Calculated properties

Sn₂Ta₂SSe₇ (#156) (+1.6% equibiaxial strain in (0001)) was studied in r2SCAN+D3(BJ), where its lattice strain Δd/d_0 of the (0001) planes equals -1.004 %.
Within r2SCAN+D3(BJ), 4Ha-tantalum diselenide (+3% equibiaxial strain in (0001)) is found to have a lattice strain Δd/d_0 of the (0001) planes of -1.178 %.
BaLa₂Ir (#166) (+0.5% equibiaxial strain in (0001)) was studied in r2SCAN, where its lattice strain Δd/d_0 of the (0001) planes equals -0.306 %.
Within HSE06, CsPbInCl6 (P312) (+0.75% biaxial strain in the (0001) plane) is found to have a lattice strain Δd/d_0 of the (0001) planes of -1.085 %.